formula; space group; system; theory; remark; result; lab value
yttrium nitride; Fm-3m; cell parameters taken from InN; PBE; without LO-TO splitting; highest Γ-point phonon frequency 262 cm^-1; -
Hg3S2Se; I-4m2; -; PBEsol; -; atomic volume 27 A^3/atom; -
YLaH6O6; P-6; +1.2% equibiaxial strain in (0001); r2SCAN; -; theoretical bandgap energy 4.3 eV; -
In3Ga3P5As; P3m1; -; r2SCAN; doubtful: it includes the strain energy of another functional's geometry; formation energy -0.4 eV per atom; -
zinc telluride; -; -; SevenNet-0 (machine-learned potential); -; "v_L (polycrystal) 3.428 km s⁻¹; polycrystalline shear wave velocity 1.702 km s⁻¹; elastic-constant Debye temperature T_D 183.9 K"; longitudinal speed of sound 3.8 km/s (298 K), Debye temperature 223 K (zincblende, from elastic constants, low-temperature limit)
Sn7Ge2Si7; P3m1; -; TPSS; -; DOS within ~0.4 eV of E_F 0.162 states/eV per atom; -
Mn2MgRb3F9; P63/mmc; -; PBE+U; -; formation energy -3.2 eV per atom; -
GeSi3; P3m1; +2.4% equibiaxial strain in (0001); PBEsol; doubtful: the gap is so narrow that the bands may be inverted; hole effective mass m_h* harmonically averaged over directions 0.175 mₑ; -